Within HSE06//r2SCAN+rVV10, the removal of one surface atom as Ge(g) on N-adsorbed Ge(100) (θ = 6.3 N/nm², clean starting surface: p(2×2), buckled dimers) (1.28 nm² cell) (remark: not checked against measurements; a rebuilt layer, which a real surface needn't reach; an upper bound) is found to have a removal energy (at the easiest site found, with any ligands taken from the surface) of 4.21 eV.

Within rev-vdW-DF2//r2SCAN+rVV10, the removal of one surface atom as CCl4(g) on (11-20) face of 4H-SiC, initially bare, after uptake of 7.5 Cl per square nanometre (1.07 nm² cell) (remark: not checked against measurements; an upper bound) is found to have a removal energy (at the easiest site found, with any ligands taken from the surface) of 7.58 eV.

The removal of one surface atom as AsF3(g) on initially bare GaAs(110), after adsorbing 5.9 F per nm² (1.35 nm² cell) was studied in r2SCAN+rVV10 (remark: not checked against measurements; a rebuilt layer, which a real surface needn't reach; an upper bound), where its removal energy (at the easiest site found, with any ligands taken from the surface) equals 4.57 eV.

Within RPBE//r2SCAN+rVV10, the removal of one surface atom as SiBr4(g) on HBr-covered Si(100), 5.1 molecules/nm² adsorbed on the clean p(2×2) buckled-dimer reconstruction (1.18 nm² cell) (remark: not checked against measurements; a rebuilt layer, which a real surface needn't reach; an upper bound) is found to have a removal energy (at the easiest site found, with any ligands taken from the surface) of 1.95 eV.